DFT results

formula; space group; system; theory; remark; result
atomic Si adsorbed on Co/Si-terminated CoSi(100) precovered with 6.8 N per nm²; -; simulation cell of 1.17 nm² in the surface plane; rev-vdW-DF2; "the surface itself rearranges; the layer rearranges into a lower form than its reference; the layer has a lower arrangement that the search missed; may include a further rebuilding of the surface"; "minimum adsorbate–surface Si–Co distance 2.21 angstrom; nearest-neighbour distance from adsorbate Si to surface Si 2.43 angstrom"
amorphous In-Ga-Zn-O (In:Ga:Zn = 1:1:4); -; "O atom (bonded to 4 Zn; 3.61 Å from the defect) at interstitial H (charge -1; as a hydroxyl; nearest metals Zn at 2.3 Å, Zn at 2.5 Å, Zn at 2.5 Å, Zn at 2.6 Å and Ga at 2.9 Å)"; HSE06 on r2SCAN geometries; "such values missed their lab check; a learned potential made the glass; it may ionize in a larger cell; metals trap two of the electrons, and in HSE06 such forms are almost never as stable as charge +1; includes a lasting rearrangement of the glass"; ¹⁷O QCC (C_Q) -1.69 MHz
surface-fluorinated (-111)-oriented monoclinic HfO2 (fluorine areal density 18.3 nm⁻²); -; "O atom (bonded to H and O, and to Hf of the surface; donating an H bond to F) of intact adsorbed H2O2, coverage = 0.76/nm2"; r2SCAN ΔSCF on r2SCAN+rVV10 geometries; "not checked against measurements; the surface is metastable, as it has a lower form; a bond of the surface opens; less sure, as electrons probably drifted into a level that the hole pulls down"; "shift in oxygen 1s binding energy from that of oxygen bonded to hydrogen and oxygen in H2O2 vapor 0.64 eV; final-state (core-hole screening) contribution to ΔEB(O 1s), ref. O bonded to H and O in gaseous H2O2 -2.11 eV"
zinc-blende GaP; F-43m; N on P's site next to Si on Ga's site, charge -1, Cs symmetry, local vibrational mode: the highest of 8, shared by the defect's N and Si; RPBE at r2SCAN's lattice; -; harmonic mode frequency ω (64-site supercell, Brillouin zone sampled at one point) 791 cm-1
MoO2Br2(ads) → MoO2Br(ads) + Br(ads) on tetragonal MoSi2(112) (Si termination, Si precoverage 16.9 nm⁻²); -; simulation cell of 1.24 nm² in the surface plane; harmonic transition-state theory on optB88-vdW//rev-vdW-DF2; "the same calculation in rev-vdW-DF2 missed its lab check on clean surfaces' barriers; the surface itself rearranges; the layer rearranges into a lower form than its reference; the layer has a lower arrangement that the search missed; counts from the reactant's rearranged layer; the top may be too high, as its layer is in a higher form than the reactant's; may be too fast, as any rise to the separated fragments isn't counted"; "200 °C forward rate constant, log10(k/s⁻¹) 11.9; 300 °C forward rate constant, log10(k/s⁻¹) 12.0; 400 °C forward rate constant, log10(k/s⁻¹) 12.1"
dissociation of Si2H6* into SiH3SiH2* and H* on the Si-terminated C54 TiSi2(111) surface precovered with 5.9 I atoms/nm²; -; simulation cell of 1.36 nm² in the surface plane; RPBE//rev-vdW-DF2; "the layer has a lower arrangement that the search missed; the surface itself rearranges; the layer rearranges into a higher form than its reference, and a lower one may exist; it binds differently on the clean surface"; ΔΔE_TS (covered − clean, each vs. gas phase) 1.25 eV
RuSi; No. 221; Ca diffusion by exchange with a vacancy, Ru-site substitutional–vacancy pair, vacancy also on the Ru site; optB86b-vdW on r2SCAN geometries; "not checked against measurements; may not be converged with the cell's size"; solute–vacancy binding enthalpy at 0 K (positive when the pair is bound) 0.37 eV
porous organosilicate glass (SiCOH) with two methyl groups to three Si (modelled as Si27C18O45H54); -; reaction Si-CH3 + H2S → Si-SH + CH4 of one molecule with one Si-CH3 bond, at one 1.84 Å bond picked for a low product, with the attacked Si bonded to 3 O and 1 C, and the leaving C to 3 H and 1 Si at angles of 109°, 111° and 113° to the bond; r2SCAN+rVV10; "this method missed its lab check on reaction energies; the glass is a bond-switching model"; "reaction free energy (25 °C, 1 bar of each gas, by-product in the gas phase) -0.60 eV; reaction free energy (400 °C, 1 bar of each gas, by-product in the gas phase) -0.52 eV; reaction free energy (900 °C, 1 bar of each gas, by-product in the gas phase) -0.39 eV"
GaN (P63mc) with Y on 6.25% of the Ga sites (2.7×10²¹ cm⁻³); -; periodic array of neutral dopants, at the undoped r2SCAN lattice, no spin-orbit coupling; DFT-r2SCAN; not checked against measurements; "ratio of doped to pristine conduction band velocity where EF would lie with one electron per dopant, corrected for the array's zone folding 0.98; Bloch character of the unfolded conduction band at the filling level for one electron per dopant atom 89 %; proportion of conduction-band wavefunction weight on Y sites at EF assuming one electron per dopant 3.1 %; projected weight of the undoped conduction band on the atom to be replaced, at the level one electron per dopant would reach 2.2 %"
inward hopping of O at the Si termination of NiSi2(111); -; adsorbed oxygen at 5.9 atoms per nm² (3 per cell), only the most loosely bound atom leaving the adlayer, from its most favorable surface site to its most favorable site at most 2.58 Å below the surface; rev-vdW-DF2; "not checked against measurements; the layer reconstructs the surface, and other reconstructions may be lower; metastable, as a structure with a displaced host atom lies lower; the saddle leads to a state with a displaced host atom; not the effective barrier, as the route passes a lower minimum that would trap the atom"; ETS − EIS without zero-point energy 1.11 eV
AlN(0001) with 0.75 F per top-layer Al atom; -; "N atom (bonded to 2 C and Hf; one of 2 alike) of intact adsorbed Hf(NMe2)4, coverage = 1.00/nm2"; HSE06 ΔSCF on r2SCAN+rVV10 geometries; "not checked against measurements; the slab has an unscreened polarization field; partly dissociated, with a bond stretched by over 18%; a bond of the surface opens"; N 1s core-level shift with respect to N bound to 2 C and Hf in gas-phase Hf(NMe2)4 0.51 eV
MoO2Br2* → MoOBr2* + O* on Mo(321) precovered with 6.3 Br/nm²; -; simulation cell of 1.11 nm² in the surface plane; rev-vdW-DF2; the layer rearranges into a higher form than its reference, and a lower one may exist; "length of the breaking Mo-O bond in the transition state 2.67 angstrom; ν‡ (magnitude of the imaginary frequency, fixed slab) 68 cm-1; net Bader charge on the adsorbate in the activated complex -2.03 e; zero-point energy correction to the forward activation energy -0.01 eV"
OH-terminated α-Al2O3(0001) with 15.3 bridging OH nm⁻²; -; band of the O-H stretch of weakly hydrogen-bonded OH bonded to two Al (one mode per cell) at the reacting site after the step O-MoCl4* + H2O → O-MoCl3(OH)* + HCl (earlier: MoCl5 binds at O-H and loses Cl as HCl), lateral cell size 1.4 nm²; rev-vdW-DF2; "not checked against measurements; the product may have lower forms"; IR intensity per cell with the field normal to the surface 58 km/mol
interstitial O near the interface of amorphous HfO2 on amorphous InGa3Zn2O8; -; 3.1 Å into the amorphous HfO2 from interface 1, bonded to 1 Hf + 2 O at charge +2, bonded to 4 Hf at charge -2; DFT-r2SCAN; "one site in one model; includes a wider rearrangement of the stack; the defect moves or rebonds away from this site; not converged with the cell's size; its depth differs with its charge; the same calculation in HSE06 missed its lab check"; "effective electron correlation energy, U_eff, of the defect in charge state 0 0.40 eV; effective electron correlation energy, U_eff, of the defect in charge state -1 -0.12 eV"
a-InGaZnO4 at a low density of 5.53 g/cm³; -; "H atom (of a hydroxyl; nearest O at 0.973 and 2.20 Å; its O has Zn at 1.96 Å (which has 5 O), Ga at 2.10 Å (5 O), Zn at 2.40 Å (5 O)) at interstitial H (charge +1; as a hydroxyl; nearest metals Zn at 2.4 Å, Ga at 2.7 Å, Zn at 2.8 Å, Ga at 2.8 Å and Zn at 2.9 Å)"; LAK on r2SCAN geometries; "such values missed their lab check, which had only other elements; a learned potential made the glass"; "²H NMR quadrupolar coupling parameter C_Q 0.275 MHz; electric field gradient asymmetry parameter 0.06"
hexagonal La2O3; -; C at the La position, total magnetic moment 1 μB for q = +2 and 0 μB for q = +1; DD-r2SCAN; "the same atoms are lower as another defect; such barriers missed their lab check, and real ones can be far lower"; classical activation energy for electron capture at charge +2, from the CC diagram 1.46 eV
amorphous oxide of In and Ga in the atomic ratio 1:1; -; "Ga atom (bonded to 5 O; to 4 O without the defect; 3.33 Å from the defect) at an O vacancy (charge +2; the missing O was bonded to 2 In and 1 Ga; nearest metals In at 2.3 Å, In at 2.4 Å, Ga at 3.3 Å, In at 3.4 Å and In at 3.6 Å)"; DFT-r2SCAN; "not checked against measurements; a learned potential made the glass; without the cell's charged background, about 0.2 eV higher per unit of positive charge; with the core hole its sign may differ"; "Ga 1s binding energy shift in the initial-state approximation, relative to the Ga mean in the pristine film 0.10 eV; initial-state gallium 1s core-electron binding energy minus that of the same atom without the defect 0.18 eV"
F-43m AlAs host with selenium incorporated at 3.12% of the arsenic lattice positions (6.8×10²⁰ cm⁻³); -; neutral dopants arranged periodically, fixed undoped r2SCAN cell, without spin-orbit interaction; TASK on r2SCAN geometries; the same calculation in HSE06 missed its lab check; "Fermi energy referenced to the VBM 2.770 eV; optical m* for n-type carriers 0.385 m_0; plasma energy Ep without background dielectric screening 1.56 eV"
NbB2; P6/mmm; Sn on Nb's site; DFT-r2SCAN; "not checked against measurements; the ideal crystal is unstable in this method"; defect formation energy of dissolved Sn, chemical potentials fixed by bulk Sn and bulk Nb 6.97 eV
amorphous In-Ga-Zn-O (In:Ga:Zn = 1:2:1); -; "H atom (neighbours Ga at 1.66 Å (which has 4 O), Zn at 1.78 Å (3 O); nearest O at 2.89 and 2.92 Å) at an O vacancy holding one H (charge +1; as H on metal; the missing O was bonded to 1 In, 1 Ga and 1 Zn; nearest metals Zn at 2.0 Å, Ga at 2.0 Å, In at 2.9 Å, Ga at 3.1 Å and Ga at 3.2 Å)"; LAK on r2SCAN geometries; "such values missed their lab check, which had only other elements; a learned potential made the glass"; "²H NMR quadrupolar coupling parameter C_Q 0.069 MHz; electric field gradient asymmetry parameter 0.27"
TiC; No. 225; Sb diffusion by exchange with a vacancy, Ti-site species + V_Ti pair, chemical-potential range cut off by elemental precipitation or spontaneous vacancies, stability against other compounds not imposed; DFT-r2SCAN; "this method missed its lab check; a lower path may be missing; diffusion in real samples may be far faster"; "activation energy for diffusion including vacancy formation in the titanium-rich limit 8.78 eV; activation energy for diffusion including vacancy formation in the carbon-rich limit 7.98 eV"
wurtzite ZnO(0001) with a bridging hydroxyl coverage of 5.6 OH/nm²; -; reaction O-H* + AlMe2(OiPr) → O-AlMe(OiPr)* + CH4 (first ligand exchange), 1.08 nm² slab cell; transition-state theory on rev-vdW-DF2//r2SCAN+rVV10; "r2SCAN+rVV10 missed its lab check on barriers; the polar slab has an unscreened field"; "log10 of the rate constant in s⁻¹ from an intermediate at 100 °C 0.5; log10 of the rate constant in s⁻¹ from an intermediate at 200 °C 3.1; log10 of the rate constant in s⁻¹ from an intermediate at 300 °C 4.8; log10 of the rate constant in s⁻¹ from an intermediate at 400 °C 6.0"
Ta(110) with 7.3×10¹⁴ cm⁻² F adsorbed on the terrace; -; etch step *TaF3 + *F → TaF4(g) (the Ta is an adatom, and takes F from the terrace), lateral cell area of 1.23 nm²; r2SCAN+rVV10; the open-shell product is less sure; ΔE_ZPE for the reaction to the separated products -0.01 eV
(100) ScF3 at the fivefold site; -; "ligand transfer F* + AlCl(CH3)2 → CH3* + AlFCl(CH3), which hands CH3 to a top Sc atom (originally bonded to 5 F; already with 1 CH3 in place of as many F), lateral cell area of 1.62 nm²"; r2SCAN+rVV10; -; ZPVE correction to the adsorption energy before reaction 0.06 eV